Computed values

HSE06 hybrid DFT gives Tl2MgSe2 [R-3m, #166] a calculated minimum vertical gap between the valence and conduction bands of 1.51 eV and a calculated E_gap with SO coupling of 0.52 eV.

r2SCAN meta-GGA gives SiB4O8 [Pba2, #32] a bulk modulus B of 148 GPa.

GGA-PBEsol gives BaSrMgMoO6 [F-43m, #216] a bulk modulus B of 137 GPa.

r2SCAN meta-GGA gives Sc2ReAl [Fm-3m] a formation enthalpy of -0.29 eV per atom.

r2SCAN+U gives CuV2O6 [P-1, #2] a mean atomic volume of 12.2 Å^3/atom.

r2SCAN meta-GGA predicts that CuTa3O8 [P-1, #2] has a mean atomic volume of 13.6 Å^3/atom.

r2SCAN meta-GGA gives PdGaO2 [P63/mmc, #194] an electrical resistivity at 300 K of 5.8 μΩ-cm.

HSE06 hybrid DFT gives ordered Mg0.25Cd0.5Zn0.25Sb [Pc, #7] a calculated band gap E_g of 0.58 eV.

r2SCAN meta-GGA predicts that K3In3Ge12Si8 [Pm-3n, #223] has a mean atomic volume of 23.9 Å^3/atom.

r2SCAN+rVV10, without spin-orbit coupling predicts that SrPbSe2 [R-3m, #166] has an average electron effective mass of 0.27 mₑ.

r2SCAN meta-GGA predicts that a (2 0 1)-oriented surface of HfZrRuPtSb2 [Pmm2, #25] (remark: may be polar) has a γ_surf of 1.79 J m-2.

r2SCAN+rVV10 gives the (001) surface of Ba3As [C2/m] a γ_surf of 0.33 J m-2.

Boltzmann transport with scattering in proportion to the density of states (r2SCAN's bands fitted to HSE06's, with spin-orbit coupling) gives Rb2TlInSe4 [I-42m, #121] (temperature: 600, bands: hse06, doping: 19) a Seebeck coefficient at 600 K and an electron concentration of 10¹⁹ cm⁻³ (scattering rate proportional to the DOS) of -213 μV/K and a p-type Seebeck coefficient S (10¹⁹ cm⁻³, 600 K, DOS-proportional scattering) of 330 μV/K.

GGA-PBEsol gives YOsSi3 [I4mm, #107] a mean atomic volume of 17.0 Å^3/atom.

r2SCANh gives CdZnHfS4 [Imma, #74] a total magnetic moment per atom of 0.00 μ_B/atom.

r2SCAN meta-GGA gives CsTi4Ge2Si2Te4 [Cmm2, #35] a mean atomic volume of 25.4 Å^3/atom.